First-principles data

compound & space group & functional & result \\
\hline
Y2AgAu & P4/mmm & DFT (r2SCAN) & yttrium 4d density of states at the Fermi energy per eV per yttrium atom 0.71; silver 4d density of states at the Fermi energy per eV per silver atom 0.059; gold 5d density of states at the Fermi energy per eV per gold atom 0.070 \\
Zr2HfN3 & Immm, No. 71 & DFT (r2SCAN) & atomic volume 12 Å³/atom \\
HfNpLi2O6 & P21/c, No. 14 & DFT (r2SCAN) & minimum Li–O interatomic distance 1.97 Å; minimum Np–O interatomic distance 2.05 Å; minimum Hf–O interatomic distance 2.08 Å \\
MnPS & P21/c, No. 14 & hybrid DFT (HSE06) & calculated E_g (direct) 0.74 eV \\